According to HSE06 hybrid DFT, an O vacancy near the interface of SiO2 on Si3N4 (model 2) (d = 0.6 Å from interface 1 into a-SiO2, local coordination 2 × Si) (remark: one site in one model) has a total spin magnetization in charge state -2 of 0.00 Bohr magnetons and a R_min(Si-Si) across the vacancy (charge -2) of 2.79 Å.